DFT results

Crystal	System	Functional	Remark	ΔE_B(O 1s, initial state) with respect to the pristine-film O average [eV]	Initial-state O 1s core-level binding energy shift relative to the same atom in the defect-free structure [eV]
reduced-density amorphous InGaZnO4 (ρ = 4.75 g cm⁻³)	O atom (bonded to 1 In, 1 Ga and 1 Zn; 2.73 Å from the defect) at interstitial H (charge +1; as a hydroxyl; nearest metals In at 2.6 Å, In at 2.6 Å, Zn at 2.8 Å, In at 2.8 Å and Zn at 3.0 Å)	DFT (r2SCAN)	not checked against measurements; a learned potential made the glass; without the cell's charged background, about 0.2 eV higher per unit of positive charge; with the core hole its sign may differ	0.20	0.19